Calculated properties

We ran RPBE at r2SCAN's lattice on Na in an interstitial position ($\mathrm{Na_{i}}$) in low quartz (silicon(IV) oxide) (charge +1, C1 but nearly C2 symmetry) and found that its average Na–O bond length over 2 bonds to the defect Na is 2.175 Å.